| Crystal | Case | Functional | Remark | Result |
|---|---|---|---|---|
| otherwise clean Si (001)-2×1 surface with −3.0% in-plane lattice strain | reaction H* + H* → H2(g) (recombinative desorption) at the two atoms of one dimer (Si-H and Si-H), 2.22 nm² cell | r2SCAN+rVV10 | - | H-H distance at the transition state (a bond that the reaction forms) 1.01 Å; Si-H distance at the transition state (a bond that the reaction breaks, shorter of two) 1.65 Å; Si-H distance at the transition state (a bond that the reaction breaks, longer of two) 2.03 Å; lower bound on the transition state's imaginary frequency 955 cm-1 |
| Si0.5Ge0.5(100)-(2×1), with one H on each dimer atom | reaction Ge-H* + BuSH → Ge-SBu* + H2 (BuSH = butanethiol), 1.22 nm² cell | r2SCAN+rVV10 | one random arrangement of the alloy | H-H distance at the transition state (a bond that the reaction forms) 0.78 Å; S-Ge distance at the transition state (a bond that the reaction forms) 3.76 Å; Ge-H distance at the transition state (a bond that the reaction breaks) 2.20 Å; S-H distance at the transition state (a bond that the reaction breaks) 2.35 Å; lower bound on the transition state's imaginary frequency 229 cm-1 |
| Ge(001)-(2×1)-H surface with the in-plane lattice strained −3.0% from its unstrained value | reaction H* + H* → H2(g) (recombinative desorption) at neighbouring atoms of two dimers in one row (Ge-H and Ge-H), 2.41 nm² cell | r2SCAN+rVV10 | - | H-H distance at the transition state (a bond that the reaction forms) 0.78 Å; Ge-H distance at the transition state (a bond that the reaction breaks, shorter of two) 2.43 Å; Ge-H distance at the transition state (a bond that the reaction breaks, longer of two) 2.45 Å; lower bound on the transition state's imaginary frequency 160 cm-1 |
| methylated amorphous SiO<sub>2</sub> as a model for SiOCH, with 2.8 Si–CH<sub>3</sub> nm⁻² and 1.4 OH nm⁻² | reaction O-H* + Ge2H6 → O-GeH2(GeH3)* + H2, 1.45 nm² cell | r2SCAN+rVV10 | one patch of a glass that a learned potential made; the slab may have a lower form | H-H distance at the transition state (a bond that the reaction forms) 1.03 Å; Ge-O distance at the transition state (a bond that the reaction forms) 2.11 Å; O-H distance at the transition state (a bond that the reaction breaks) 1.19 Å; Ge-H distance at the transition state (a bond that the reaction breaks) 1.86 Å; lower bound on the transition state's imaginary frequency 1284 cm-1; zero-point correction to the transition-state energy (relative to the separated reactants) -0.09 eV |
| Si(001)-(2×1) with no spectator adsorbates around the reaction site | reaction H* + H* → H2(g) (recombinative desorption) at the two atoms of one dimer (Si-H and Sn-H), 2.36 nm² cell | r2SCAN+rVV10 | the surface rearranged as it relaxed | H-H distance at the transition state (a bond that the reaction forms) 1.07 Å; Si-H distance at the transition state (a bond that the reaction breaks) 1.62 Å; Sn-H distance at the transition state (a bond that the reaction breaks) 2.40 Å; lower bound on the transition state's imaginary frequency 948 cm-1 |
| H-covered GaN(0001) | reaction H* + H* → H2(g) (recombinative desorption) at two neighbouring top atoms (Sc-H and Ga-H), H on three top atoms in four, 1.05 nm² cell | r2SCAN+rVV10 | - | H-H distance at the transition state (a bond that the reaction forms) 1.05 Å; Sc-H distance at the transition state (a bond that the reaction breaks) 1.96 Å; Ga-H distance at the transition state (a bond that the reaction breaks) 1.95 Å; lower bound on the transition state's imaginary frequency 713 cm-1 |
| H-covered 4H-SiC(000-1) | reaction H* + H* → H2(g) (recombinative desorption) at two neighbouring top atoms (C-H and C-H), 0.98 nm² cell | r2SCAN+rVV10 | - | H-H distance at the transition state (a bond that the reaction forms) 0.85 Å; C-H distance at the transition state (a bond that the reaction breaks, shorter of two) 1.85 Å; C-H distance at the transition state (a bond that the reaction breaks, longer of two) 1.86 Å; lower bound on the transition state's imaginary frequency 1118 cm-1 |
| β-Si3N4(0001) with 6.0 NH2 and 6.0 NH per nm² | reaction N-H* + SiH2(NHtBu)2 → N-SiH(NHtBu)2* + H2 (first ligand exchange), 1.50 nm² cell | r2SCAN+rVV10 | - | H-H distance at the transition state (a bond that the reaction forms) 1.10 Å; Si-N distance at the transition state (a bond that the reaction forms) 1.84 Å; N-H distance at the transition state (a bond that the reaction breaks) 1.25 Å; Si-H distance at the transition state (a bond that the reaction breaks) 1.91 Å; lower bound on the transition state's imaginary frequency 1247 cm-1 |
| bare (100) face of TiN | reaction H2 → H* + H* (on the surface's metal atoms), 1.16 nm² cell | r2SCAN+rVV10 | - | H-H distance at the transition state (a bond that the reaction breaks) 1.40 Å; lower bound on the transition state's imaginary frequency 864 cm-1; zero-point correction to the transition-state energy (relative to the separated reactants) -0.01 eV |
| H-covered GaP(001)-2×2 | reaction AsH3(g) + H* → AsH2* + H2(g) (exchange with a surface group; the molecule's H atom bonds to the surface group's H atom, and the rest of the molecule stays on the surface) at a surface P atom, one H on each dimer, 1.18 nm² cell | r2SCAN+rVV10 | - | H-H distance at the transition state (a bond that the reaction forms) 0.88 Å; As-H distance at the transition state (a bond that the reaction breaks) 1.97 Å; P-H distance at the transition state (a bond that the reaction breaks) 1.94 Å; lower bound on the transition state's imaginary frequency 302 cm-1 |
| H-covered pseudomorphic Ge<sub>0.875</sub>Sn<sub>0.125</sub>(001)-2×1 with the in-plane lattice of Ge, film strain −1.9% | reaction H* + H* → H2(g) (recombinative desorption) at the two atoms of one dimer (Ge-H and Ge-H), 2.56 nm² cell | r2SCAN+rVV10 | one random arrangement of the alloy | H-H distance at the transition state (a bond that the reaction forms) 1.05 Å; Ge-H distance at the transition state (a bond that the reaction breaks, shorter of two) 1.72 Å; Ge-H distance at the transition state (a bond that the reaction breaks, longer of two) 1.94 Å; lower bound on the transition state's imaginary frequency 1172 cm-1 |
| otherwise clean Si(001)-2×1 with one Ga atom in the nearest like top site not bonded to the site | reaction H* + H* → H2(g) (recombinative desorption) at neighbouring atoms of two dimers in one row (Si-H and Si-H), 2.36 nm² cell | r2SCAN+rVV10 | a bare dimer is flat rather than buckled in some state | H-H distance at the transition state (a bond that the reaction forms) 0.81 Å; Si-H distance at the transition state (a bond that the reaction breaks, shorter of two) 2.22 Å; Si-H distance at the transition state (a bond that the reaction breaks, longer of two) 2.23 Å; lower bound on the transition state's imaginary frequency 293 cm-1 |
| H-covered GaN(000-1) | reaction H* + H* → H2(g) (recombinative desorption) at two neighbouring top atoms (N-H and N-H), H on three top atoms in four, 1.05 nm² cell | r2SCAN+rVV10 | an unconfirmed saddle | H-H distance at the transition state (a bond that the reaction forms) 0.87 Å; N-H distance at the transition state (a bond that the reaction breaks, shorter of two) 1.70 Å; N-H distance at the transition state (a bond that the reaction breaks, longer of two) 1.72 Å; lower bound on the transition state's imaginary frequency 1519 cm-1 |
| otherwise bare Si<sub>0.75</sub>Ge<sub>0.25</sub>(001)-2×1 surface, biaxially strained by −1.0% to match the in-plane lattice of Si | reaction H* + H* → H2(g) (recombinative desorption) at neighbouring atoms of two dimers in one row (Ge-H and Ge-H), 2.36 nm² cell | r2SCAN+rVV10 | one random arrangement of the alloy | H-H distance at the transition state (a bond that the reaction forms) 1.04 Å; Ge-H distance at the transition state (a bond that the reaction breaks, shorter of two) 1.81 Å; Ge-H distance at the transition state (a bond that the reaction breaks, longer of two) 1.83 Å; lower bound on the transition state's imaginary frequency 899 cm-1 |